First-principles data

With HSE06, we obtain for Bi on the Si site (Bi_Si) in alpha-Si₃N₄ [P31c, no. 159] (Wyckoff 6c, CN = 4 (N), d_avg = 1.74 Å) a nearest-neighbour Bi–N distance, charge state +1 of 1.99 Å, an off-center distance of the Bi dopant, charge state +1 of 0.12 Å, a nearest-neighbour Bi–N distance, charge state -1 of 2.16 Å, an off-center distance of the Bi dopant, charge state -1 of 1.83 Å, a nearest-neighbour Bi–N distance, charge state -3 of 2.22 Å and an off-center distance of the Bi dopant, charge state -3 of 1.95 Å.